Calculations on Pm on Ag's site in AgZn3GaS5 [P1] (site 1a at 0 0 0, in the growth that favours it most) with r2SCAN with HSE06 band edges (remark: further charges may be stable) yield a formation energy for E_F in the middle of the band gap of 2.04 eV.
With r2SCAN with HSE06 band edges, we obtain for the hydrogen interstitial in tetragonal Ga₃AgAs₂Se₂ [P4̄m2] (in the growth that favours it most) (remark: further charges may be stable) a formation energy for E_F in the middle of the band gap of 1.49 eV.